First-principles data

Th3P4-type Th3As4, carriers: holes by a model fitted to full electron-phonon transport (PBEsol, on bands fitted to HSE06's, with spin-orbit coupling) → p-type PF_max 24 μW/(cm K²)
c-Zr3N4 (space group I-43d), carriers: holes by a model fitted to full electron-phonon transport (PBEsol, on bands fitted to HSE06's, with spin-orbit coupling) → p-type PF_max 23 μW/(cm K²)
Th3P4 (space group I-43d), carriers: holes by a model fitted to full electron-phonon transport (PBEsol, on bands fitted to HSE06's, with spin-orbit coupling) → p-type PF_max 25 μW/(cm K²)
trigonal TmAgPo2 (space group P-3m1), carriers: holes by a model fitted to full electron-phonon transport (PBEsol, on bands fitted to HSE06's) → p-type PF_max 22 μW/(cm K²)